First-principles data

Compound; Space group; Case; Method; Result
(100) SrCaNb2O6 surface; I-42m; 11.2-Å-thick slab; r2SCAN; work function φ 2.51 eV
MgGa2; I4/mmm; (110) surface, 8.6 Å film; PBEsol; surface energy σ 0.64 J/m2